Calculated properties

| formula | case | theory | remark | result |
|---|---|---|---|---|
| amorphous InGaZnO₄ generated with a cooling rate of 3 K/ps | Ga atom (bonded to 4 O; 3.45 Å from the defect) at interstitial H (charge +1; as a hydroxyl; nearest metals Zn at 2.4 Å, Zn at 2.5 Å, In at 2.7 Å, Ga at 2.7 Å and Zn at 2.8 Å) | r²SCAN | such values missed their lab check; a learned potential made the glass; includes a lasting rearrangement of the glass; the sign means little, as η is near 1 | NQCC C_Q for Ga-71 22.7 MHz; η (EFG) 0.94 |
| amorphous indium gallium zinc oxide with an atomic ratio of In:Ga:Zn = 4:2:3 | Ga atom (bonded to 4 O at 1.83 to 1.91 Å), quenched, defect-free, sample ID 5 | LAK on r²SCAN geometries | such values missed their lab check; a learned potential made the glass | NQCC C_Q for Ga-71 -13.5 MHz |
| amorphous indium gallium zinc oxide with an atomic ratio of In:Ga:Zn = 2:1:2 | Ga atom (bonded to 5 O; 2.94 Å from the defect) at interstitial H (charge -1; as a hydroxyl; nearest metals Ga at 2.4 Å, Zn at 2.4 Å, Zn at 2.6 Å, Zn at 2.7 Å and Zn at 2.9 Å) | r²SCAN | such values missed their lab check; a learned potential made the glass; metals trap two of the electrons, and in HSE06 such forms are almost never as stable as charge +1; includes a lasting rearrangement of the glass | NQCC C_Q for Ga-71 -12.7 MHz; η (EFG) 0.58 |
| amorphous indium gallium zinc oxide with an atomic ratio of In:Ga:Zn = 3:1:2 | Ga atom (neighbours O at 1.83, 1.86 and 1.93 Å; H at 1.58 Å; nearest metal Zn at 2.98 Å; 1.58 Å from the defect) at interstitial H (charge -1; as H on metal; nearest metals Ga at 1.6 Å, In at 2.2 Å, Zn at 3.2 Å, Zn at 3.3 Å and Zn at 3.3 Å) | HSE06 on r²SCAN geometries | such values missed their lab check; a learned potential made the glass; usually not the lowest form at this charge | NQCC C_Q for Ga-71 -21.5 MHz; η (EFG) 0.81 |
| amorphous indium gallium zinc oxide with an atomic ratio of In:Ga:Zn = 1:3:6 | Ga atom (bonded to 4 O; 2.34 Å from the defect) at interstitial H (charge -1; as H on metal; nearest metals Zn at 1.6 Å, Zn at 1.7 Å, Ga at 2.3 Å, Zn at 2.9 Å and Zn at 3.0 Å) | r²SCAN | such values missed their lab check; a learned potential made the glass; usually not the lowest form at this charge | NQCC C_Q for Ga-71 -19.3 MHz; η (EFG) 0.35 |
| amorphous Ga₂O₃ | Ga atom (bonded to 4 O at 1.84 to 1.89 Å), quenched, defect-free, sample ID 4 | HSE06 on r²SCAN geometries | such values missed their lab check; a learned potential made the glass | NQCC C_Q for Ga-71 -9.1 MHz |
| amorphous indium gallium zinc oxide with an atomic ratio of In:Ga:Zn = 5:1:3 | Ga atom (bonded to 4 O; 3.21 Å from the defect) at interstitial H (charge -1; as H on metal; nearest metals Zn at 1.7 Å, In at 1.8 Å, Zn at 2.6 Å, Zn at 3.1 Å and Ga at 3.2 Å) | HSE06 on r²SCAN geometries | such values missed their lab check; a learned potential made the glass; usually not the lowest form at this charge | NQCC C_Q for Ga-71 12.5 MHz |
| amorphous indium gallium zinc oxide with an atomic ratio of In:Ga:Zn = 2:3:1 | Ga atom (bonded to 5 O; 3.50 Å from the defect) at an O vacancy (charge +2; the missing O was bonded to 2 Ga and 1 Zn; nearest metals Zn at 1.6 Å, Ga at 2.4 Å, Ga at 2.7 Å, Zn at 3.5 Å and Ga at 3.5 Å) | LAK on r²SCAN geometries | such values missed their lab check; a learned potential made the glass | NQCC C_Q for Ga-71 -20.9 MHz |
| amorphous Ga-Zn mixed oxide with a molar Ga-to-Zn ratio of 1:2 | Ga atom (bonded to 4 O; 3.87 Å from the defect) at an O vacancy (charge +2; the missing O was bonded to 1 Ga and 2 Zn; nearest metals Zn at 2.5 Å, Zn at 2.5 Å, Ga at 2.9 Å, Ga at 3.1 Å and Ga at 3.4 Å) | HSE06 on r²SCAN geometries | such values missed their lab check; a learned potential made the glass; includes a lasting rearrangement of the glass | NQCC C_Q for Ga-71 -23.0 MHz |
| amorphous Ga-Zn mixed oxide with a molar Ga-to-Zn ratio of 5:1 | Ga atom (bonded to 5 O at 1.88 to 1.99 Å), quenched, defect-free, sample ID 1 | r²SCAN | such values missed their lab check; a learned potential made the glass | NQCC C_Q for Ga-71 12.1 MHz; η (EFG) 0.42 |
| amorphous indium gallium zinc oxide with an atomic ratio of In:Ga:Zn = 4:1:1 | Ga atom (bonded to 4 O; 3.50 Å from the defect) at interstitial H (charge -1; as H on metal; nearest metals In at 1.9 Å, In at 2.1 Å, In at 2.9 Å, In at 3.0 Å and Zn at 3.4 Å) | HSE06 on r²SCAN geometries | such values missed their lab check; a learned potential made the glass; usually not the lowest form at this charge | NQCC C_Q for Ga-71 12.9 MHz |
| amorphous indium gallium zinc oxide with an atomic ratio of In:Ga:Zn = 1:1:2 | Ga atom (bonded to 4 O; 3.32 Å from the defect) at interstitial H (charge +1; as a hydroxyl; nearest metals In at 2.5 Å, Zn at 2.5 Å, Zn at 2.5 Å, Ga at 2.9 Å and In at 3.2 Å) | HSE06 on r²SCAN geometries | such values missed their lab check; a learned potential made the glass; the sign means little, as η is near 1 | NQCC C_Q for Ga-71 14.0 MHz |